First-principles data

formula, system, functional, remark, result
gas-phase reaction HfI4 + cyclo[NHSiH2NHSiH2] → Hf(cyclo[NSiH2NHSiH2])I3 + HI, second reactant: a molecular model of a silazane ring of two Si; surface modeled: silicon nitride, ωB97M-V//ωB97X-D3(BJ), not checked against measurements; a structure keeps a stray imaginary mode, singlet TS enthalpy relative to isolated reactants (T = 298 K) 37.7 kJ mol⁻¹
gas-phase reaction TiCp(OMe)3 + H2 → TiCpH(OMe)2 + MeOH, -, PBE0-D3(BJ), not checked against measurements, "one-step barrier height in enthalpy at 298 K with respect to the free reactants 134.8 kJ mol⁻¹; ΔS^‡ of the elementary step at 298 K and 1 bar, vs. separated reactants -134 J/(mol K)"
the gas-phase ligand exchange SiHCl3 + AlI3 → SiHCl2I + AlClI2, -, r2SCAN-D4//ωB97X-D3(BJ), not checked against measurements, singlet TS enthalpy relative to isolated reactants (T = 298 K) 55.1 kJ mol⁻¹
gas-phase reaction Hf(NMe2)3(NEt2) → HfH(NMe2)3 + EtN=CHMe, -, PBE0-D3(BJ), not checked against measurements; the saddle lies below the separated products, one-step activation enthalpy at 298 K 162.4 kJ mol⁻¹; activation entropy ΔS‡ at T = 298 K and p = 1 bar for a single step -15 J/(mol K)
gas-phase reaction Al(OtBu)3 + H2O → Al(OH)(OtBu)2 + tBuOH, -, ωB97M-V//PBE0-D3(BJ), not checked against measurements; the saddle lies below the separated products; the reactants first form a complex; the barrier from the reactants' complex may be much higher, one-step barrier height in enthalpy at 298 K with respect to the free reactants -62.5 kJ mol⁻¹; one-step Gibbs activation energy at 298 K and 1 bar with respect to the free reactants -17 kJ mol⁻¹; one-step Gibbs activation energy at 500 K and 1 bar with respect to the free reactants 14 kJ mol⁻¹; one-step Gibbs activation energy at 700 K and 1 bar with respect to the free reactants 44 kJ mol⁻¹
gas-phase protolysis MoCp(CO)2(NO) + HCl → MoCl(CO)2(NO) + CpH, -, r2SCAN-D4//ωB97X-D3(BJ), the same calculation in ωB97M-V missed its lab check on activation energies; the saddle lies below the separated products, singlet TS enthalpy relative to isolated reactants (T = 298 K) 87.7 kJ mol⁻¹
gas-phase reaction MoCp2 + Si(NH2)4 → MoH(NHSi(NH2)3)Cp2, second reactant: a molecular model of an amino group; surface modeled: silicon nitride, PBE0-D3(BJ)//ωB97X-D3(BJ), not checked against measurements, singlet TS enthalpy relative to isolated reactants (T = 298 K) 50.0 kJ mol⁻¹
the gas-phase reaction AlMe2(NHMe) → AlHMe2 + HN=CH2, -, ωB97M(2)//PBE0-D3(BJ), not checked against measurements; the saddle lies below the separated products, one-step activation enthalpy at 298 K 168.4 kJ mol⁻¹
the gas-phase reaction SeH(vinyl) → SeH2 + C2H2, -, r2SCAN-D4//PBE0-D3(BJ), not checked against measurements, one-step activation enthalpy at 298 K 311.2 kJ mol⁻¹
gas-phase reaction MoO2Br2 + cyclo[OSiH2OSiH2] → MoO2(OSiH2OSiH2Br)Br, second reactant: a molecular model of a siloxane ring of two Si; surface modeled: silica, ωB97M-V//ωB97X-D3(BJ), not checked against measurements, singlet TS enthalpy relative to isolated reactants (T = 298 K) -6.6 kJ mol⁻¹
oxidative addition reaction Ni(CO)3 + Si2H6 → Ni(SiH3)2(CO)3 in the gas phase, -, ωB97M-V//ωB97X-D3(BJ), this method missed its lab check on activation energies, singlet TS enthalpy relative to isolated reactants (T = 298 K) 12.6 kJ mol⁻¹
reaction of MoO2Cl2 with N2H4 to form MoO2(NH2NH)Cl and HCl in the gas phase, -, r2SCAN-D4//ωB97X-D3(BJ), the same calculation in ωB97M-V missed its lab check on activation energies; the saddle lies below the separated products, singlet TS enthalpy relative to isolated reactants (T = 298 K) 5.5 kJ mol⁻¹
gas-phase reaction BiH2(NEt2) → BiH3 + EtN=CHMe, -, ωB97M-V//PBE0-D3(BJ), not checked against measurements, "one-step activation enthalpy at 298 K 244.4 kJ mol⁻¹; ΔG‡ (298 K, 1 bar), one step 245 kJ mol⁻¹; ΔG‡ (500 K, 1 bar), one step 244 kJ mol⁻¹; ΔG‡ (700 K, 1 bar), one step 243 kJ mol⁻¹"
gas-phase reaction SiH2Cl2 + NH3 → SiH2Cl(NH2) + HCl, -, ωB97M-V//PBE0-D3(BJ), not checked against measurements; the barrier from the reactants' complex may be much higher, one-step barrier height in enthalpy at 298 K with respect to the free reactants 38.7 kJ mol⁻¹; one-step Gibbs activation energy at 298 K and 1 bar with respect to the free reactants 83 kJ mol⁻¹; one-step Gibbs activation energy at 500 K and 1 bar with respect to the free reactants 114 kJ mol⁻¹; one-step Gibbs activation energy at 700 K and 1 bar with respect to the free reactants 145 kJ mol⁻¹
gas-phase reaction SiH3OH → SiHOH + H2, -, ωB97M-V//PBE0-D3(BJ), this method missed its lab check on main-group barriers, "ΔH‡(298 K), single step 267.4 kJ mol⁻¹"
the gas-phase ligand exchange Rh(CH2CHCH2)3 + SiH2Cl2 → Rh(CH2CHCH2)2Cl + SiH2ClCH2CHCH2, -, r2SCAN-D4//ωB97X-D3(BJ), "not checked against measurements; part of the path wasn't followed, so the barrier may be higher", singlet TS enthalpy relative to isolated reactants (T = 298 K) 77.2 kJ mol⁻¹
the gas-phase reaction Rh(Me-amd)(C2H4)2 + H2 → RhH(C2H4)2 + HMe-amd, "Me-amd: N,N'-dimethylacetamidinato", r2SCAN-D4//PBE0-D3(BJ), not checked against measurements; the saddle lies below the separated products; oxidative addition wasn't searched, one-step barrier height in enthalpy at 298 K with respect to the free reactants 59.2 kJ mol⁻¹
the gas-phase reaction SnMe3(NHMe) → SnHMe3 + HN=CH2, -, r2SCAN-D4//PBE0-D3(BJ), not checked against measurements, one-step activation enthalpy at 298 K 233.9 kJ mol⁻¹
gas-phase reaction Zn(C2H5)F → ZnHF + C2H4, -, r2SCAN+rVV10//PBE0-D3(BJ), the same calculation in ωB97M-V missed its lab check on main-group barriers, "ΔH‡(298 K), single step 214.8 kJ mol⁻¹"
the gas-phase silylation Ga(CH3)3 + Si2H6 → Ga(SiH3)(CH3)2 + SiH3CH3, -, CCSD(T)//ωB97X-D3(BJ), "not checked against measurements; its basis overbinds saddles with such heavy atoms, so the barrier is probably too low", singlet TS enthalpy relative to isolated reactants (T = 298 K) 137.2 kJ mol⁻¹
gas-phase reaction Hf(NHtBu)(OMe)3 → Hf(NH2)(OMe)3 + Me2C=CH2, -, CCSD(T)//PBE0-D3(BJ), not checked against measurements, one-step activation enthalpy at 298 K 291.1 kJ mol⁻¹
the gas-phase reaction Zn(vinyl)2 → ZnH(vinyl) + C2H2, -, CCSD(T)//PBE0-D3(BJ), not checked against measurements, one-step activation enthalpy at 298 K 235.9 kJ mol⁻¹
addition reaction MoOCl4 + H2O → Mo(OH)2Cl4 in the gas phase, -, r2SCAN-D4//ωB97X-D3(BJ), not checked against measurements, singlet TS enthalpy relative to isolated reactants (T = 298 K) 90.8 kJ mol⁻¹
gas-phase oxidative addition MoCp2 + SiH2Cl2 → MoH(SiHCl2)Cp2, -, PBE0-D3(BJ)//ωB97X-D3(BJ), the same calculation in ωB97M-V missed its lab check on activation energies; spin-contaminated, singlet TS enthalpy relative to isolated reactants (T = 298 K) 12.7 kJ mol⁻¹
vapor-phase conversion of HfI4 and SiH3 into HfI3 and SiH3I by an abstraction mechanism, -, PW6B95-D3(BJ)//ωB97X-D3(BJ), the same calculation in ωB97M-V missed its lab check on activation energies; the saddle lies below the separated products; a lower saddle may exist; strong spin-orbit coupling is left out, 298 K activation enthalpy for the doublet channel measured from the separated-reactant asymptote 22.5 kJ mol⁻¹
gas-phase reaction HfI4 + H2S → HfI3(SH) + HI, -, PBE0-D3(BJ), not checked against measurements; the barrier from the reactants' complex may be much higher, "one-step barrier height in enthalpy at 298 K with respect to the free reactants 50.6 kJ mol⁻¹; ΔS^‡ of the elementary step at 298 K and 1 bar, vs. separated reactants -131 J/(mol K)"
gas-phase reaction Mo(OiPr)6 → MoH(OiPr)5 + Me2CO, -, r2SCAN-D4//PBE0-D3(BJ), not checked against measurements, one-step activation enthalpy at 298 K 180.3 kJ mol⁻¹
the gas-phase abstraction Ga(C2H5)3 + H → Ga(CH3CH)(C2H5)2 + H2, -, ωB97M-V//ωB97X-D3(BJ), this method missed its lab check on activation energies, 298 K activation enthalpy for the doublet channel measured from the separated-reactant asymptote 19.5 kJ mol⁻¹
gas-phase reaction SbEt3 + HF → SbEt2F + C2H6, -, ωB97M-V//PBE0-D3(BJ), not checked against measurements; the barrier from the reactants' complex may be much higher, one-step barrier height in enthalpy at 298 K with respect to the free reactants 124.7 kJ mol⁻¹; one-step Gibbs activation energy at 298 K and 1 bar with respect to the free reactants 166 kJ mol⁻¹; one-step Gibbs activation energy at 500 K and 1 bar with respect to the free reactants 194 kJ mol⁻¹; one-step Gibbs activation energy at 700 K and 1 bar with respect to the free reactants 222 kJ mol⁻¹
the gas-phase reaction SiH3(OMe) → SiH4 + HCHO, -, PBE0-D3(BJ), not checked against measurements, one-step activation enthalpy at 298 K 295.4 kJ mol⁻¹; activation entropy ΔS‡ at T = 298 K and p = 1 bar for a single step -10 J/(mol K)
gas-phase reaction Ru(EtCp)(dmpd) + NH3 → Ru(EtCp)(NH2) + Hdmpd, "dmpd: 2,4-dimethylpentadienyl", ωB97M-V//PBE0-D3(BJ), not checked against measurements; the saddle lies below the separated products; the barrier from the reactants' complex may be much higher, one-step barrier height in enthalpy at 298 K with respect to the free reactants 109.5 kJ mol⁻¹; one-step Gibbs activation energy at 298 K and 1 bar with respect to the free reactants 157 kJ mol⁻¹; one-step Gibbs activation energy at 500 K and 1 bar with respect to the free reactants 191 kJ mol⁻¹; one-step Gibbs activation energy at 700 K and 1 bar with respect to the free reactants 223 kJ mol⁻¹
gas-phase protolysis WOCl4 + (CH3)2NNH2 → WO(CH3N(CH3)NH)Cl3 + HCl, -, PBE0-D3(BJ)//ωB97X-D3(BJ), the same calculation in ωB97M-V missed its lab check on activation energies, singlet TS enthalpy relative to isolated reactants (T = 298 K) -33.3 kJ mol⁻¹